Simulation summary

r2SCAN run on Si segregant at the N-terminated Ir(111)/WC-type TaN(0001) coincidence interface, one solute atom per 1.02 nm², matched at 16:13 surface cells, rotated by 13.9°, TaN strained by 2.7% and 2.7% (remark: not checked against measurements; an idealized interface, with no sites tried inside the TaN) finished: impurity segregation energy from substitutional solution in bulk iridium, energetically most favourable site (negative if bound) = -1.48 eV